Calculated properties

OH-terminated α-cristobalite SiO2(101) with 4.9 single Si-OH groups per nm², band of the bend of OH bonded to Hf and Si (one mode per cell) at the reacting site before the step O-HfCl3* + MeOH → O-HfCl2(OMe)* + HCl (earlier: HfCl4 binds at O-H and loses Cl as HCl), 1.6 nm² supercell | PBEsol (remark: not checked against measurements) | IR intensity per cell from the dynamic dipole normal to the surface: 78 km/mol
4H-SiC, Mg_Si-O_C associate, polytype 4H, total charge Q = -1, local symmetry Cs | HSE06 at r2SCAN's lattice | average distance between the defect O atom and 2 neighboring Si atoms: 1.750 angstrom
Rh [Fm-3m], suspended (111)-oriented film, 3.95 nm in thickness,, at 300 K, for charge transport in the [1-21] direction in a slab of 18 atomic planes | PBEsol on rescaled r2SCAN geometries (remark: not checked against measurements; functionals differ widely on its moments) | ballistic conductance per unit width G/W: 91.6 G₀/nm | area-normalized ballistic conductance: 1.81 ×10¹⁵ S/m² | conductance per unit cross section relative to bulk in the ballistic limit: 0.779 | (σ/τ)/(σ/τ)_bulk at equal constant τ: 0.667
a-GaZnO (Ga:Zn = 5:1), Ga atom (bonded to 4 O; to 5 O without the defect; 3.30 Å from the defect) at an O vacancy holding one H (charge -1; as H on metal; the missing O was bonded to 2 Ga and 2 Zn; nearest metals Zn at 1.6 Å, Ga at 1.8 Å, Ga at 2.1 Å, Zn at 2.2 Å and Ga at 3.2 Å) | r²SCAN (remark: not checked against measurements; a learned potential made the glass; metals trap two of the electrons; without the cell's charged background, about 0.2 eV higher per unit of positive charge; with the core hole its sign may differ) | Ga 1s binding energy shift without final-state effects, relative to the Ga average in the defect-free film: 0.15 eV | Ga 1s binding energy shift without final-state effects, relative to the same atom in the absence of the defect: 0.06 eV
monoclinic HfO2(-111) with hydroxyl coverages of 2.3 OH/nm² (terminal) and 2.3 OH/nm² (bridging), reaction O-H* + WF6 → O-WF5* + HF (first ligand exchange), surface cell area 1.31 nm² | transition-state theory on ωB97M-V//r2SCAN+rVV10 (remark: r2SCAN+rVV10 missed its lab check on barriers; other bonds change too) | log10 of the rate constant in s⁻¹ from the adsorbed state at 100 °C: -1.3 | log10 of the rate constant in s⁻¹ from the adsorbed state at 200 °C: 1.8 | log10 of the rate constant in s⁻¹ from the adsorbed state at 300 °C: 3.9 | log10 of the rate constant in s⁻¹ from the adsorbed state at 400 °C: 5.3
Ca-Hf co-doped h-BN-like GaN (16.7% Ca, 16.7% Hf of cation sites), constrained to be planar, εxx = εyy = -2% referred to the wurtzite phase's (0001) plane, one SQS realization, Ga32Ca8Hf8N48 | r²SCAN (remark: not checked against measurements) | lattice parameter a: 3.288 angstrom | c-axis lattice constant: 5.499 angstrom
Si–Si oxidation by ClO⁻(aq) in silicon modeled as the SiH2F-SiH3 cluster, stepwise oxidative pathway, 1 M etchant, 3 added explicit waters | B3LYP-D4/C-PCM (remark: this method missed its lab check; rough, as its top isn't a saddle; only the oxidant's O transfer was searched, and its Cl transfer may be much faster) | Gibbs free energy increase at 25 °C between the two points that define the ωB97M-V barrier: 43.1 kJ/mol
zircon (ZrSiO4), V_O-V_O associate, charge +1, spin 1/2, about C2v symmetry, nucleus: Zr with 6 O at 2.11 to 2.23 Å, 2.95 Å from the atom with the most spin | DD-PBE0 on HSE06 geometries (remark: hardly checked against measurements for such a metal; the orbital term is left out, and may be large; the isotropic part lacks core polarization) | ⁹¹Zr anisotropic hyperfine coupling constant b (A∥ = a + 2b): -4.31 MHz
cluster of 3 Re atoms on bare CoSi2(111) ending in Si-Co-Si, lowest-energy structure lying parallel to the surface | r2SCAN+rVV10 | shortest intracluster Re–Re distance: 2.78 angstrom | shortest adsorbate–Si(surface) distance: 2.41 angstrom | net Bader charge of the cluster: -0.60 e | net Hirshfeld spin moment of the cluster: 2.4 μB | metal–support adhesion energy of the whole cluster, with the free cluster held in its adsorbed shape (positive if bound): 15.12 eV
ZrHfO4 [Pc], Al_Zr-Al_Zr associate, polar orthorhombic phase, Hf and Zr in alternate (001) planes, charge -1, spin 1/2, about C1 symmetry, nucleus: O with 1 Al at 2.04 Å, 1 Zr at 2.04 Å, 1 Hf at 2.14 Å and 1 O at 2.24 Å, 2.24 Å from the atom with the most spin | PBEsol on HSE06 geometries (remark: this charge is never the stable one) | ¹⁷O hyperfine coupling (Axx + Ayy + Azz)/3: -46.9 MHz | A_dip(¹⁷O) (A∥ = A_iso + 2A_dip): -40.5 MHz | ¹⁷O nuclear quadrupole coupling e²Qq/h: -3.25 MHz | Voronoi spin population of the atom: 0.257 electrons
polar o-HfO2 co-doped on the cation sublattice with La (6.25%) and Ta (6.25%), (001)-oriented film at 0% epitaxial strain, biaxial, one Hf28La2Ta2O64 special quasirandom structure, uniform switching through the t-phase | r2SCAN+rVV10 (remark: the tetragonal structure is distorted) | average relative displacement of anions and cations on polarization reversal: 0.558 angstrom | effective charge of an anion over its travel: -1.95 e
AlN, Mg_Al-O_N associate, charge +1, spin 1/2, about Cs symmetry, nucleus: Mg with 3 N at 1.98 to 2.21 Å and 1 O at 2.02 Å, part of the defect, 2.21 Å from the atom with the most spin | DD-PBE0 on HSE06 geometries (remark: the sign means little, as η is near 1) | magnesium-25 quadrupole coupling constant eQV_zz/h: -17.5 MHz
a-InZnO (In:Zn = 1:3), Zn atom (with a share of the trapped electrons; neighbours O at 1.93 and 2.05 Å; nearest metal Zn at 2.37 Å; 1.65 Å from the defect) at an O vacancy with one H 3.2 Å away (charge -1; as H on metal; the missing O was bonded to 4 Zn; the metals nearest to the vacant site are Zn at 1.5 Å, Zn at 1.6 Å, Zn at 2.0 Å, Zn at 2.7 Å and Zn at 3.2 Å) | HSE06 on r2SCAN geometries (remark: such values missed their lab check; a learned potential made the glass; it may ionize in a larger cell; metals trap two of the electrons, and in HSE06 such forms are almost never as stable as charge +1; the sign means little, as η is near 1) | ⁶⁷Zn C_Q: 41.2 MHz | EFG tensor asymmetry: 0.98
added carbon atom in amorphous W2N, in one cell, at the highest saddle of the easiest endless path, with nearby atoms W 1.97, W 2.05, W 2.13, W 2.13, W 2.13 Å away, without zero-point energy | RPBE on rescaled r2SCAN geometries (remark: not checked against measurements; the glass itself settled at a site, which makes this unsure; a most stable site has a host atom moved to another place, and a lower one may have been missed; for H in metallic glasses such barriers are mostly above the measured ones; a learned potential made the glass) | diffusion activation energy: 2.90 eV
reaction WBr5(g) + 9/2 SiH3CH3(g) → WSi2(s) + 5/2 SiBr2(g) + 27/4 H2(g) + 9/2 CH3(g), per WBr5 consumed | CCSD(T) with measured sublimation enthalpies and rev-vdW-DF2's formation energy of the solid | ΔH(298 K) of reaction: 8.02 eV
the reaction Ru(acac)2(CO)2* → Ru(acac)(CO)2* + acac* on Ru(0001) precovered with 5.0 O per nm², 1.59 nm² cell, acac: acetylacetonate | harmonic transition-state theory on rev-vdW-DF2 (remark: this method missed its lab check on clean surfaces' barriers; a lower path may have been missed; any barrier to entering the layer is left out; DFT didn't follow the whole path; may be too fast, as any rise to the separated fragments isn't counted) | log10 of the reactive sticking coefficient at 300 °C, neglecting site blocking by the layer: 0.0